Compound  Symmetry  Case  Functional  Result  lab value
cubic Ag2O  Pn-3m  -  r2SCAN  calculated maximum gap around the Fermi energy 0.240 eV; calculated E_LUMO − E_HOMO 0.240 eV  band gap = 1.4 eV (direct, approximate)
rhombohedral germanium monotelluride  -  (11-20) surface plane, 4.2 Å film  PBEsol  γ_surf 0.3 J/m2  -
tetragonal zirconium oxide  -  (100) surface plane, 3.6 Å film  MACE-MPA-0+D3(BJ) (machine-learned potential)  γ_surf 1.2 J/m2  ZrO2 (tetragonal, P42/nmc): mean surface energy = 0.9 J/m² (powder, nanostructure, surface enthalpy, nanocrystalline, area from XRD crystallite size, oxide melt solution calorimetry)
Mg4AlSb  R-3m  (11-20) surface, 4.7 Å film  PET-MAD-S 1.6 (machine-learned potential)  γ_surf 0.6 J/m2  -